DFT results

## BaPt<sub>2</sub> (P6/mmm)
GGA-PBE results
shear modulus: 32.1 GPa
Young's modulus of elasticity: 85 GPa